First-principles data

SrTeO$_3$ (P2$_1$/c, No. 14), mobile electrons
functional: HSE06 + SOC
Seebeck coefficient at 900 K and a carrier concentration of 1e+18 cm⁻³: -691 uV/K
Seebeck coefficient at 900 K and a carrier concentration of 1e+19 cm⁻³: -493 uV/K
Seebeck coefficient at 900 K and a carrier concentration of 1e+20 cm⁻³: -296 uV/K
Seebeck coefficient at 900 K and a carrier concentration of 1e+21 cm⁻³: -118 uV/K

NaTbSe$_2$ (R-3m, No. 166), at a temperature of 600 K
functional: r2SCAN+rVV10
κ-weighted median phonon group velocity for transport along the most conductive direction: 1.4 km/s
median τ$_{ph}$ (heat carriers, highest-κ direction): 5.3 ps